DFT results

[HSE06 + transition-state theory with a kT/h prefactor] missing O atom near the interface of amorphous HfO2 with amorphous InGaZnO4, 6.7 Å into the amorphous InGaZnO4 from interface 2, total charge 0, reaction: the O vacancy + H2 → 2 H on its cations (remark: one path at one site in one model; may include a change elsewhere in the stack; the products have a lower arrangement; not checked against measurements): log10(k_reverse [s⁻¹]) at 125 °C, incl. ZPE = 0.8, log10(k_reverse [s⁻¹]) at 400 °C, incl. ZPE = 6.0
[HISS + transition-state theory with a kT/h prefactor] near-interface Si dangling bond with three N back-bonds at Si3N4 on both polar faces of Al0.25Ga0.75N, 5.1 Å into the amorphous Si3N4 from interface 2, the N face, (000-1), of Al0.25Ga0.75N against Si3N4, total charge +1, reaction: Si-H + H on an anion → bare Si + H2 (remark: one path at one site in one model; the H2 is bound to the site; not checked against measurements): log10(k_reverse [s⁻¹]) at 125 °C, incl. ZPE = 4.3, log10(k_reverse [s⁻¹]) at 400 °C, incl. ZPE = 8.1